* rhombohedral InSTi2 [R3m]: r2SCAN EFG tensor eigenvalue Vzz for In -19.7 ×10²¹ V/m², EFG asymmetry (In) 0.00, unsigned quadrupole coupling constant (QCC) of In 368 MHz, highest nuclear quadrupole resonance frequency of indium 61.3 MHz, EFG tensor eigenvalue Vzz for S 0.29 ×10²¹ V/m², EFG asymmetry (S) 0.00
* rhombohedral AsBBa2Pd6 [R-3m]: r2SCAN formation enthalpy -0.62 eV atom⁻¹
* monoclinic Bi2Ca2Mg [P21/c]: r2SCAN+rVV10 shear modulus G 18.9 GPa, Young's modulus of elasticity 48.1 GPa, Poisson coefficient 0.27, mass density 5.56 g/cm3, bulk modulus 34.6 GPa, universal anisotropy 0.49
* SrMgPdCu [R3m]: r2SCAN DOS(EF) 0.39 per eV per atom
* Mn-cordierite (Al4Mn2O18Si5): r2SCAN+U C44 40.7 GPa, C55 46.8 GPa, C66 60.1 GPa
* Ba3In2O4S2 [I4/mmm]: r2SCAN Pugh ratio (K/G) 2.06, compressional wave velocity 4.59 km/s, speed of sound (transverse waves) 2.49 km/s, mean sound speed 2.78 km/s, Debye temperature θD 304 K, minimum phonon thermal conductivity 0.72 W m⁻¹ K⁻¹
* orthorhombic CoF11Sn2 [Ibam]: r2SCAN+U average QTAIM atomic volume of Co 8.0 Å³, average QTAIM atomic volume of Sn 9.4 Å³, average QTAIM atomic volume of F 14.1 Å³
* cubic Ir2Th [Fd-3m]: r2SCAN shear modulus G 79.4 GPa, Young's modulus of elasticity 212 GPa, Poisson coefficient 0.34, mass density 18.1 g/cm3, bulk modulus 217 GPa, universal anisotropy 0.38
* tetragonal Co2Ni3 [I4/mmm]: r2SCAN free-carrier plasma energy without interband screening 7.05 eV, lowest principal unscreened plasma frequency 6.57 eV, lowest plasmon energy ħω_pl 11.68 eV, plasmonic quality factor −ε1/ε2 at 633 nm 0.40, solar absorptivity of the opaque material 28 %, daylight transmission at 10 nm thickness 18 %
* Y2CuGa2Ge [P-6m2]: r2SCAN formation enthalpy -0.75 eV atom⁻¹
* RbCoTeO6 [P312]: r2SCAN+U shifted to the HSE06 gap n(0) 2.19, high-frequency dielectric constant ε∞ 4.81, refractive index at 589 nm 2.56, birefringence Δn at long wavelengths 0.267, 589 nm birefringence 0.509, threshold energy for direct absorption of 1 per micrometer 2.22 eV
* CaIn2Sb2 [P63/mmc]: r2SCAN+rVV10 formation enthalpy -0.57 eV atom⁻¹